Simulation summary

DFT (r2SCAN) run on trigonal CdHg3Zn4Se8 [P3m1] finished: bulk modulus = 56 GPa
DFT-PBEsol run on V2W2Mo3 [C2/m], -0.75% biaxial strain in the (001) plane finished: cell volume per atom = 15 Å³/atom
DFT (r2SCAN) run on rhombohedral indium sulfide [R-3c], +1% strain applied along the [11-20] axis finished: reciprocal of the direction-averaged inverse hole effective mass = 0.708 mₑ, strain energy = 0.579 meV atom⁻¹, uniaxial stress σ (positive in tension) = 0.835 GPa
DFT-PBEsol run on B2 iron monoaluminide, +4.5% shear deformation between [001] and [110] finished: magnetization M = 0.3 Bohr magnetons per atom
DFT-PBEsol run on Ta2TiSi2C5 [P3m1], P3m1 order with 20% unlike pairs finished: cell volume per atom = 12 Å³/atom
DFT-PBEsol run on SrAsP2 [P-1] (remark: without LO-TO splitting) finished: highest Γ-point phonon frequency = 437 cm-1
r2SCAN+D3(BJ) run on orthorhombic NbMoSe4 [Pmmn] finished: formation energy = -0.9 eV atom⁻¹
rev-vdW-DF2 run on ReSTe [P63mc] finished: DOS within ~0.2 eV of EF = 0.810 states/eV per atom, GH = 27.35 GPa, modulus of elasticity (Hill average) = 69.35 GPa, C11 = 127.6 GPa, C12 = 27.14 GPa, C13 = 29.50 GPa